Mg₃Er in Fm3̄m was studied in SOGGA, where its heat of formation equals -0.10 eV/atom.
Ca8Zn3Ag in P422 was studied in N12, where its heat of formation equals -0.09 eV/atom.
SrYCuSe₃ in Cmcm was studied in LDA (remark: doubtful: it includes the strain energy of another functional's geometry), where its heat of formation equals -1.58 eV/atom.
HfZrIr₂As₂ in P4̄m2 was studied in r²SCAN+rVV10, where its heat of formation equals -1.02 eV/atom.
Mg2TeS in Pm was studied in r²SCAN, where its heat of formation equals -1.33 eV/atom.
ZrSn2Ga in I4/mmm was studied in OFR2, where its heat of formation equals -0.22 eV/atom.
RbAg₂H₂F in I4/mmm was studied in r²SCAN, where its heat of formation equals -0.48 eV/atom.
CaZn₄S₅ in I4̄m2 was studied in PBEsol, where its heat of formation equals -1.00 eV/atom.
Within PBEsol, ZrTa2Ga4 in I4/mmm is found to have a heat of formation of -0.41 eV/atom.
V4LiCuC2 in P-6m2 was studied in WC, where its heat of formation equals -0.19 eV/atom.
Within r²SCAN, Y₂Sc₃In₂N₇ in R3m is found to have a heat of formation of -1.44 eV/atom.
Sc₂Pt₄ZnCd in Cmmm was studied in rMS-RPBEl, where its heat of formation equals -0.91 eV/atom.
Within PBEsol, Mg₂Hg₂SSe₃ in P3m1 is found to have a heat of formation of -0.71 eV/atom.
Ba₄BiSb₃O₁₀ in P1 was studied in r²SCAN, where its heat of formation equals -2.20 eV/atom.
Within HSE06, CsKLi₂ZrTe₄ in P2 is found to have a heat of formation of -1.18 eV/atom.
Within r²SCAN, RuCu₃Al₂ in Cmmm is found to have a heat of formation of -0.24 eV/atom.
Within HSE06+D3(BJ), Mg₂Ta₂IBr₇ in Cm is found to have a heat of formation of -1.12 eV/atom.
Within LDA, Mn4STe3 in R3m (remark: not the ground state; doubtful: it includes the strain energy of another functional's geometry) is found to have a heat of formation of 0.36 eV/atom.
Within MACE-MPA-0 (machine-learned potential), Ta2NbNi in P4/mmm is found to have a heat of formation of -0.07 eV/atom.
Within SCAN+rVV10, Ga₃AlAs₂Bi₂ in Pmm2 is found to have a heat of formation of -0.12 eV/atom.
Ca₂Cu₃ in P3̄m1 was studied in HSE06, where its heat of formation equals -0.07 eV/atom.
InGa2B2Sb5 in R3m was studied in vdW-DF-cx (remark: doubtful: it includes the strain energy of another functional's geometry), where its heat of formation equals 0.30 eV/atom.
TiNb₂CN₂ in P3̄m1 was studied in OFR2, where its heat of formation equals -1.30 eV/atom.
Within PET-OMat-S (machine-learned potential), La₃AgN₃ in P4/mmm is found to have a heat of formation of -1.10 eV/atom.